According to r²SCAN+rVV10, Pt3PdBa8 (space group R-3m) has an interband imaginary permittivity ε″ at 0.5 eV of 36, an interband imaginary permittivity ε″ at 0.75 eV of 22, an interband imaginary permittivity ε″ at 1 eV of 17, an interband imaginary permittivity ε″ at 1.25 eV of 13, an interband imaginary permittivity ε″ at 1.5 eV of 12 and an interband imaginary permittivity ε″ at 2 eV of 7.0.
At the DFT-r2SCAN level, Al11Zr4Si (space group Pmmm) shows an interband imaginary permittivity ε″ at 3 eV of 18 and an interband imaginary permittivity ε″ at 5 eV of 13.
According to DFT-r2SCAN, Ca3Ag3Zn8 (space group Immm) has an interband imaginary permittivity ε″ at 3 eV of 6.4 and an interband imaginary permittivity ε″ at 5 eV of 4.3.
At the DFT-r2SCAN level, Zn3Rh3Mn (space group R-3m) shows an interband imaginary permittivity ε″ at 0.5 eV of 55, an interband imaginary permittivity ε″ at 0.75 eV of 33, an interband imaginary permittivity ε″ at 1 eV of 22, an interband imaginary permittivity ε″ at 1.25 eV of 20, an interband imaginary permittivity ε″ at 1.5 eV of 20 and an interband imaginary permittivity ε″ at 2 eV of 24.
According to DFT-r2SCAN, Nb3Zr (space group Immm) has an interband imaginary permittivity ε″ at 0.5 eV of 81, an interband imaginary permittivity ε″ at 0.75 eV of 57, an interband imaginary permittivity ε″ at 1 eV of 49, an interband imaginary permittivity ε″ at 1.25 eV of 32, an interband imaginary permittivity ε″ at 1.5 eV of 21 and an interband imaginary permittivity ε″ at 2 eV of 14.
At the DFT-r2SCAN level, SrAgIn3 (space group I4mm) shows an interband imaginary permittivity ε″ at 0.5 eV of 22, an interband imaginary permittivity ε″ at 0.75 eV of 20, an interband imaginary permittivity ε″ at 1 eV of 20, an interband imaginary permittivity ε″ at 1.25 eV of 22, an interband imaginary permittivity ε″ at 1.5 eV of 33 and an interband imaginary permittivity ε″ at 2 eV of 17.
At the DFT-r2SCAN level, HfZrCSb (space group P-3m1) shows an interband imaginary permittivity ε″ at 3 eV of 12 and an interband imaginary permittivity ε″ at 5 eV of 12.
According to DFT-r2SCAN, AuCuV4C2 (space group P-6m2) has an interband imaginary permittivity ε″ at 0.5 eV of 51, an interband imaginary permittivity ε″ at 0.75 eV of 39, an interband imaginary permittivity ε″ at 1 eV of 49, an interband imaginary permittivity ε″ at 1.25 eV of 34, an interband imaginary permittivity ε″ at 1.5 eV of 28 and an interband imaginary permittivity ε″ at 2 eV of 28.